DFT results

surface product of Ru(CpEt)2 + O-H* → O-Ru(CpEt)* + HCpEt on a-Ta₂O₅ with 4.7 OH sites per square nanometer, reaction Ru(EtCp)* + H2 → RuH* + EtCpH, 1.27 nm² cell; r2SCAN+rVV10 (remark: not checked against measurements; one patch of a glass that a learned potential made; the slab has a lower form); ΔE_rxn (separated reactants → separated products, surface annealed): 4.07 eV
Si, Sb–N defect pair (Sb_{Si}–Nᵢ), net spin 0 μB at charge +2 and 1 μB at charge +1; HSE06 hybrid DFT (remark: such barriers missed their lab check, and real ones can be far lower); hole capture barrier Eb (classical, CCD, initial charge state q = +1): 0.00 eV; Marcus barrier for hole capture in charge state +1: 0.00 eV